Simulation summary

With DFT-PBEsol, we obtain for Pt substituting for Cu in Cu2In2Sb (C2/m) (1 in 12) (remark: doubtful: it relaxed to a cell whose proportions differ from the given one's by over 8%) a near-Fermi-level density of states (DOS, window half-width ≈ 0.4 eV) of 0.388 states/eV per atom.
With r2SCAN+rVV10, we obtain for η-UO₃(100) surface (7.8 Å thick layer) a specific surface energy of 0.91 J m⁻².
With DFT-PBEsol, we obtain for the Feᵢ⁰ defect in FeRaTeO₆ (P312) (27-atom host supercell, chemical potentials taken from the elemental phases) (remark: doubtful) an E_f of 2.82 eV.
With r2SCAN+rVV10, we obtain for the Sb_Bi defect (next to 6 Te) in GeBi₄STe₆ (P3̄m1) (1 of 12 replaced) a calculated largest gap near EF of 0.561 eV and a calculated energy gap between occupied and unoccupied states of 0.561 eV.
Calculations on the titanium tin platinum selenide TiSnPt₂Se₈ (Cm) with HSE06+D3 yield a mean interlayer d-spacing of 6.139 Å.
With PET-OMat-S (machine-learned potential), we obtain for RbSb₂Se₄(001) surface (P1̄) (9.3 Å thick layer) a specific surface energy of 0.14 J m⁻².
Calculations on a (110)-oriented surface of indium gallium aluminum sulfide In₂GaAlS₆ (C2/c) (8.3 Å thick layer) with HSE03 (remark: doubtful: it includes the strain energy of another functional's geometry) yield a specific surface energy of 0.37 J m⁻².
With DFT-HSE06, we obtain for CoPSe(001) surface (Pbca) (11.1 Å thick layer) a calculated smallest valence-to-conduction band gap at the same k-point of 1.439 eV.
Calculations on the magnesium nickel oxide MgNi₂O₅ (C222₁) with PBEsol+DMFT yield a maximum dynamically screened moment of a d shell in the paramagnetic state of 1.064 Bohr magnetons and a largest instantaneous d-shell magnetic moment of 1.519 Bohr magnetons.
Calculations on Ti substituting for Zn in zinc-blende ZnS (F-43m) (1 in 16) with vdW-DF2 yield a substitution energy E_sub of 0.05 eV.
Calculations on the Cl_Se defect in cadmium mercury selenide CdHg₃Se₄ (I4̄2m) (1 of 16 replaced) with DFT-PBEsol (remark: doubtful: it includes the strain energy of another functional's geometry) yield a substitution energy E_sub of -0.26 eV.
With r2SCAN+rVV10, we obtain for the In_Ga defect (site 3 of 7) in Ga₇P₅Sb₂ (Cm) (1 of 21 replaced) a calculated energy gap between occupied and unoccupied states of 0.139 eV.
Calculations on the Ni_Co defect (site 4 of 5) in intermetallic IrCo₉ (P6̄m2) (dopant: Ni, 2.78%) with DFT-PBEsol yield a lattice parameter a of 2.518 Å, a c-axis lattice parameter of 19.91 Å, an average distance from the dopant site to its 12 nearest neighbors of 2.479 Å and a volume change per atom of 0.035 %.
With vdW-DF-cx, we obtain for a neutral P vacancy (site 4 of 8) in GaAl7P8 (P3m1) (64-atom cell) (remark: doubtful: the moment doesn't fit the electron count, so bands are partly filled on this k-mesh) a total magnetization of the cell of 0.556 Bohr magnetons and a highest spin moment of any atom of 0.107 Bohr magnetons.
Calculations on the scandium cobalt germanide ScCoGe (P6̄2m) with MACE-MPA-0 (machine-learned potential) yield a minimum optical phonon frequency ω_min at the Γ point (imaginary modes negative) of 97.89 cm-1.
With DFT-HSE06, we obtain for intermetallic Ta₈Ir(110) surface (I4/mmm) (6.8 Å thick layer) a calculated band gap Eg of 0.00 eV.